We ran Eliashberg theory (on r2SCAN's linear response, with PBEsol's spin-orbit correction) on platinum digermanide (Pnnm) and found that its linear specific heat coefficient γel (r2SCAN, incl. any SOC correction) is 3.17 mJ/(mol K²), its r2SCAN superconducting critical temperature from the anisotropic Eliashberg equations with any spin–orbit coupling (SOC) correction applied is 0.4 K, its electron-phonon coupling constant λ is 0.43, its superconducting Tc within the isotropic approximation to Eliashberg theory is 0.4 K, its intrinsic London penetration depth from r²SCAN, with any correction for spin-orbit coupling is 60 nm and its clean-limit coherence length (r2SCAN, with any SOC correction) is 1597 nm.